Calculated properties

Task: estimate the r2SCAN+rVV10 result for trigonal ScBN2 (P3m1).
Answer: mean atomic volume 9.6 Å3/atom

Q: What does r2SCAN give for LaNi2O4 (I41/a)?
A: The transverse wave speed cT in a polycrystalline solid is 2.722 km s⁻¹ and the Debye characteristic temperature from elastic data is 403.4 K.

Task: estimate the PBEsol result for V2GaSi (P63/mmc).
Answer: C33 191.5 GPa, C44 133.4 GPa and Poisson's ratio (Voigt–Reuss–Hill average) 0.325

Q: What does PBEsol give for monoclinic AgLiIn2Te4 (C2)?
A: The unit-cell parameter a is 9.075 angstrom, the lattice constant b is 12.63 angstrom, the unit-cell edge length c is 6.418 angstrom, the D_calc is 5.454 g/cm3 and the mean NN distance is 2.745 angstrom.

Task: estimate the MS1 result for orthorhombic Co2Ni3Cu2Al7 (Amm2) (-3% equibiaxial strain in (010)).
Answer: N(E) within ~0.4 eV of EF 0.337 states/eV per atom

Q: What does HSE06 give for orthorhombic Sr2Ga2Bi (Cmmm) (+2% equibiaxial strain in (001))?
A: The mean atomic volume is 30.2 Å3/atom.

Task: estimate the LDA result for hexagonal BaCuSi (P63/mmc).
Answer: N(E) within ~0.2 eV of EF 0.706 states/eV per atom

Task: estimate the PBEsol result for monoclinic Sc5GeSeS4 (C2/m) (+3.6% equibiaxial strain in (010)).
Answer: mean atomic volume 20.7 Å3/atom